Simulation summary

DFT-HSE06 predicts that IrPbRbH₆ (P3m1, #156) has a calculated band gap Eg of 2.83 eV.